Simulation summary

We ran r²SCAN on TiNb4MoAl2 (P-4m2) and found that its magnetic moment is 0.00 μB per atom. We ran r²SCAN on ordered ZnSe0.2S0.8 (I-4) and found that its magnetic moment is 0.00 μB per atom. When Cu2CdSiO4 (I-42m) is calculated with r²SCAN, the magnetic moment is 0.00 μB per atom. We ran r²SCAN+rVV10 on Ba2NdAlO5 (P2_1) (remark: 4f moments left out) and found that its magnetic moment is 0.00 μB per atom. When Ba2BiCdO6 (Fm-3m) is calculated with r²SCAN, the magnetic moment is 0.00 μB per atom. We ran HSE on K2SrAs6 (Pa-3) and found that its magnetic moment is 0.00 μB per atom. When KZr2Ni2BiSb2 (P3m1) is calculated with r²SCAN, the magnetic moment is 0.00 μB per atom. We ran r²SCAN+rVV10 on YZr2Ni3InBi2 (Imm2) and found that its magnetic moment is 0.00 μB per atom. We ran r²SCAN on La4Ir6O19 (I23) (remark: the magnetic order is undecided) and found that its magnetic moment is 0.00 μB per atom. When Na4RuSi (P4/nmm) is calculated with r²SCAN, the magnetic moment is 0.00 μB per atom. We ran r²SCAN+U on Sr2Ni3O8 (C2/m) and found that its magnetic moment is 0.00 μB per atom. When Sc2ZrN3 (I4/mmm) is calculated with r²SCAN, the magnetic moment is 0.00 μB per atom. When Na3Ba2NbP4 (Cmc21) is calculated with HSE, the magnetic moment is 0.00 μB per atom. When NaMnB4 (Pbam) is calculated with r²SCAN, the magnetic moment is 0.00 μB per atom. When LaYGa2O6 (Pmn21) is calculated with r²SCAN, the magnetic moment is 0.00 μB per atom. When Na2AgPS4 (I-4) is calculated with r²SCAN, the magnetic moment is 0.00 μB per atom. We ran r²SCAN on Dy2S3 (Pnma) (remark: 4f moments left out) and found that its magnetic moment is 0.00 μB per atom. When rhombohedral P is calculated with r²SCAN+D4, the magnetic moment is 0.00 μB per atom. We ran r²SCAN+rVV10 on LiDy4Al2TaO12 (P-1) (remark: 4f moments left out) and found that its magnetic moment is 0.00 μB per atom. When Cu2BeTiSe4 (P-42m) is calculated with r²SCAN, the magnetic moment is 0.00 μB per atom. We ran r²SCAN on Y3InN4 (Pm-3m) and found that its magnetic moment is 0.00 μB per atom. When FeNi8 (C2/m) is calculated with r²SCAN, the magnetic moment is 0.97 μB per atom. We ran r²SCAN+rVV10 on LaBi2 (P2_1/c) and found that its magnetic moment is 0.00 μB per atom. When Sr2C3 (I-43d) is calculated with GGA-PBEsol, the magnetic moment is 0.00 μB per atom.